{"formula": "a-InGaZnO4 obtained at a quenching rate of 3 K ps⁻¹", "case": "Ga atom (neighbours O at 1.80, 1.81 and 1.88 Å; nearest metal In at 2.93 Å; 1.71 Å from the defect) with the most spin in its sphere at an O vacancy (charge +1; the missing O was bonded to 2 In and 1 Ga; nearest metals Ga at 1.7 Å, In at 1.9 Å, In at 2.4 Å, Zn at 3.2 Å and Zn at 3.3 Å)", "xc": "r2SCAN meta-GGA", "remark": "a learned potential made the glass; this form is never the stable one in HSE06", "net s spin on the atom (in its PAW sphere) [electrons]": 0.060, "net p spin on the atom (in its PAW sphere) [electrons]": 0.098, "net d spin on the atom (in its PAW sphere) [electrons]": 0.014}